| formula | space group | system | functional | remark | average high-frequency dielectric constant | direction-averaged n(0) |
|---|---|---|---|---|---|---|
| Ca3Ga2As4 | C2/c | on the lattice of Ca3Ga2P4 | r²SCAN | doubtful | 9.815 | 3.133 |
| Sr3Be3Sb2AsH3 | R3 | - | GGA-PBEsol | - | 9.649 | 3.106 |
| InB4PSb2As2 | P1 | - | GGA-PBEsol | doubtful | 14.17 | 3.764 |
| KCaClBr2 | Cmcm | - | GGA-PBEsol | - | 3.038 | 1.743 |